First-principles data

At the DFT-PBEsol level, Zn5MgS2Te4 in P3m1 shows a softest optical mode frequency at q = 0 (negative if unstable) of 22.87 cm⁻¹.

According to AM05, InNi2Ti in Fm-3m has a softest optical mode frequency at q = 0 (negative if unstable) of 127.2 cm⁻¹.